DFT results

When the carbon–magnesium complex (CSi–MgSi) in 4H-silicon carbide (lowest-energy structure taken separately for each charge) is calculated with DFT-r2SCAN (remark: the spin is unsure; not checked against measurements), the P_min (q = 0), lowest principal value of the elastic dipole tensor Pij (P > 0 for expansion) is -4.5 eV, the middle principal value of the elastic dipole tensor Pij at q = 0 (positive = expands the crystal) is -0.1 eV and the elastic dipole tensor, max. principal value (q = 0, > 0 for expansion) is 15.9 eV.